We ran GGA-PBEsol on Nb₂O₅ in Pmmn (+2% uniaxial strain along [001], other dimensions held) and found that its mean distance to the nearest neighbour is 1.855 Å and its shortest distance from Nb to its first shell of neighbours is 1.774 Å.
When Au₅Sn in R32 (+1.6% biaxial strain in the (10-10) plane, other dimensions held) is calculated with r²SCAN, the mean distance to the nearest neighbour is 2.946 Å, the shortest distance from Au to its first shell of neighbours is 2.924 Å and the longest distance from Au to its first shell of neighbours is 3.043 Å.
We ran GGA-PBE on a 2D slab of TiSnTeSSe₂ (+1% biaxial strain in its plane) and found that its mean distance to the nearest neighbour is 2.577 Å, its height between the outermost atoms is 3.624 Å, its shortest distance from Ti to its first shell of neighbours is 2.312 Å and its longest distance from Ti to its first shell of neighbours is 2.958 Å.
We ran GGA-PBEsol on CdInGaO₄ in R3m (on the lattice of CdInAlO4) and found that its mean distance to the nearest neighbour is 2.014 Å and its mean distance from the Ga site to its 5 nearest neighbours is 1.924 Å.
When CdZnSeTe in P3m1 (on the lattice of MgZnSeTe) is calculated with GGA-PBEsol, the mean distance to the nearest neighbour is 2.516 Å and the mean distance from the Cd site to its 4 nearest neighbours is 2.654 Å.
We ran r²SCAN on a 2D slab of Hf₂Ti₂S₄TeSe₃ (+1.5% uniaxial strain along a shortest lattice vector, other dimensions held) and found that its mean distance to the nearest neighbour is 2.509 Å, its height between the outermost atoms is 3.370 Å, its shortest distance from Ti to its first shell of neighbours is 2.420 Å and its longest distance from Ti to its first shell of neighbours is 2.767 Å.
When KSbS₂ in C2/c (+1.12% shear strain between [001] and [010]) is calculated with r²SCAN, the mean distance to the nearest neighbour is 2.633 Å, the shortest distance from K to its first shell of neighbours is 3.218 Å and the longest distance from K to its first shell of neighbours is 3.238 Å.
We ran GGA-PBEsol on NbTi₃Ge₄ in Pmmm (+3% shear strain between [100] and [001]) and found that its mean distance to the nearest neighbour is 2.566 Å, its shortest distance from Ti to its first shell of neighbours is 2.541 Å and its longest distance from Ti to its first shell of neighbours is 3.003 Å.
We ran GGA-PBE on V₂Te₃ in R3̄ (+2% biaxial strain in the (0001) plane, other dimensions held) and found that its mean distance to the nearest neighbour is 2.784 Å, its shortest distance from V to its first shell of neighbours is 2.782 Å and its longest distance from V to its first shell of neighbours is 3.102 Å.
We ran GGA-PBE on W₃AlMo₂N₆ in Cm (+2.25% shear strain between [001] and [010]) and found that its mean distance to the nearest neighbour is 2.093 Å, its shortest distance from W to its first shell of neighbours is 2.105 Å and its longest distance from W to its first shell of neighbours is 2.289 Å.
When NbW₃S₈ in Pmm2 (+1% biaxial strain in the (010) plane, other dimensions held) is calculated with PBE+D3(BJ), the mean distance to the nearest neighbour is 2.419 Å, the shortest distance from S to its first shell of neighbours is 2.408 Å and the longest distance from S to its first shell of neighbours is 2.460 Å.
When a 2D slab of Pt₂S₃Se is calculated with GGA-PBEsol, the mean distance to the nearest neighbour is 2.391 Å, the height between the outermost atoms is 2.593 Å, the lattice constant a is 3.570 Å, the lattice constant b is 6.185 Å and the mean distance from the Pt site to its 6 nearest neighbours is 2.406 Å.